Calculated properties

bulk SrF₂ crystal [Fm-3m], etch reaction SrF2(s) + 2 H2(g) → SrH2(g) + 2 HF(g)
functional: rev-vdW-DF2//r2SCAN+rVV10
remark: only r2SCAN+rVV10 has a lab check's verdict
ΔE_rxn per atom removed (overall reaction): 8.79 eV

transition state of the gas-phase reaction Al(CH3)3 + Si(OH)3(Si(OH)3) → Al(Si(OH)3)(CH3)2 + Si(OH)3(CH3), singlet path, step 2 of 2; second reactant: a molecular model of an oxygen vacancy, which is an Si-Si bond; surface modeled: silica
functional: ωB97X-D3(BJ)
remark: another of the model's groups binds in the highest saddle, which may lie too low
r(Si–C) for the bond made in the reaction: 1.89 Å
Mayer bond order for the silicon–carbon bond established in the course of the reaction: 1.08

gaseous IrCp(C2H4)(CO), name: carbonyl(cyclopentadienyl)(ethylene)iridium
functional: B2GP-PLYP-D3(BJ)//ωB97X-D3(BJ)
remark: not checked against measurements; the ion is at best metastable; a dipole-bound anion wouldn't show in this basis
adiabatic electron affinity: -0.45 eV

ZrO₂ (polar orthorhombic, No. 29) doped with Gd and Ta on 3.12% and 3.12% of the cation sites respectively, fully relaxed, single Zr₃₀GdTaO₆₄ SQS
functional: HSE06 hybrid DFT
remark: not checked against measurements; 4f levels left out
calculated Eg (counting any defect levels): 5.31 eV

acid–base equilibrium [Fe(NH₃)(H₂O)₅]³⁺ ⇌ H⁺ + [Fe(NH₃)(OH)(H₂O)₄]²⁺ in aqueous medium
functional: LC-ωPBE-D3(BJ)/SMD//B3LYP-D4 with no outer waters and a literature proton hydration energy
remark: the same calculation in ωB97M-V/SMD missed its lab check; the method's mean absolute error on like measurements is 4.1 log units
acid dissociation constant (pKa) at 25 °C: -5.1

the gas-phase ion-pair formation e⁻ + TaF4(OtBu) → TaF3(OtBu)⁺ + F⁻ + e⁻
functional: PBE0-D3(BJ)//ωB97X-D3(BJ)
remark: not checked against measurements
minimum energy thermochemically required for the reaction at 0 K: 9.01 eV

O⁻ + NbCl₃⁺ ion-pair channel of gas-phase NbOCl₃ under electron impact
functional: B2GP-PLYP-D3(BJ)//ωB97X-D3(BJ)
remark: not checked against measurements
minimum energy thermochemically required for the reaction at 0 K: 14.29 eV

zinc-blende-type Al₀.₆₇Sc₀.₃₃N alloyed with La at a cation fraction of 16.7%, fully relaxed, single Al₂₄Sc₁₆La₈N₄₈ SQS
functional: r2SCAN+rVV10
remark: not checked against measurements
lattice parameter a: 4.713 Å